DFT results

compound & space group & theory & result \\
\hline
Hf$_{3}$SnN & Cmcm, orthorhombic & r2SCAN meta-GGA & minimum plasma frequency over all directions 2.20 eV; maximum directional plasma frequency ω$_{p}$,max 4.85 eV; plasma frequency along the a axis 4.85 eV; plasma frequency along the b axis 2.20 eV; ω$_{p}$,c 2.81 eV; v$_{F}$ (rms) 4.21 10⁵ m/s \\
HoMn$_{2}$Ge$_{2}$ & I4/mmm, tetragonal & r2SCAN meta-GGA & minimum plasma frequency over all directions 1.58 eV; maximum directional plasma frequency ω$_{p}$,max 2.02 eV; plasma frequency along the a axis 1.58 eV; plasma frequency along the b axis 1.58 eV; ω$_{p}$,c 2.02 eV; v$_{F}$ (rms) 1.93 10⁵ m/s \\
Ti$_{5}$TaN$_{6}$ & C2/m, monoclinic & r2SCAN meta-GGA & minimum plasma frequency over all directions 7.37 eV; maximum directional plasma frequency ω$_{p}$,max 7.74 eV; plasma frequency along the a axis 7.49 eV; plasma frequency along the b axis 7.60 eV; ω$_{p}$,c 7.51 eV; v$_{F}$ (rms) 7.13 10⁵ m/s \\
MAX-phase Ti$_{2}$GaN & - & r2SCAN meta-GGA & minimum plasma frequency over all directions 3.77 eV; maximum directional plasma frequency ω$_{p}$,max 3.84 eV; plasma frequency along the a axis 3.84 eV; plasma frequency along the b axis 3.84 eV; ω$_{p}$,c 3.77 eV; v$_{F}$ (rms) 4.22 10⁵ m/s \\
Al$_{11}$Se$_{16}$ & P$\bar{4}$m2, tetragonal & r2SCAN meta-GGA & minimum plasma frequency over all directions 2.07 eV; maximum directional plasma frequency ω$_{p}$,max 2.32 eV; plasma frequency along the a axis 2.32 eV; plasma frequency along the b axis 2.32 eV; ω$_{p}$,c 2.07 eV; v$_{F}$ (rms) 6.06 10⁵ m/s \\
Ca$_{2}$LaCu$_{6}$ & P6/mmm, hexagonal & r2SCAN meta-GGA & minimum plasma frequency over all directions 4.00 eV; maximum directional plasma frequency ω$_{p}$,max 4.97 eV; plasma frequency along the a axis 4.97 eV; plasma frequency along the b axis 4.97 eV; ω$_{p}$,c 4.00 eV; v$_{F}$ (rms) 5.50 10⁵ m/s \\
Ta$_{5}$Ge$_{3}$ & I4/mcm, tetragonal & r2SCAN meta-GGA & minimum plasma frequency over all directions 3.76 eV; maximum directional plasma frequency ω$_{p}$,max 4.03 eV; resistivity scaling figure of merit ρ$_{0}$ × λ 17.1 10⁻¹⁶ Ω m²; ρλ along the best axis 16.4 10⁻¹⁶ Ω m²; worst-axis ρλ product 18.7 10⁻¹⁶ Ω m²; v$_{F}$ (rms) 5.15 10⁵ m/s \\
Ba$_{3}$Ta$_{4}$O$_{12}$ & Im$\bar{3}$m, cubic & r2SCAN meta-GGA & minimum plasma frequency over all directions 3.67 eV; maximum directional plasma frequency ω$_{p}$,max 3.67 eV; v$_{F}$ (rms) 6.18 10⁵ m/s; resistivity scaling figure of merit ρ$_{0}$ × λ 22.8 10⁻¹⁶ Ω m²; ρλ along the best axis 22.8 10⁻¹⁶ Ω m²; worst-axis ρλ product 22.8 10⁻¹⁶ Ω m² \\